compound	space group	case	method	energy in BEEF-vdW above the lower structure in its try's report [meV per atom]
La2Cu	C2/m, monoclinic	compare: structure	BEEF-vdW against the same structure	27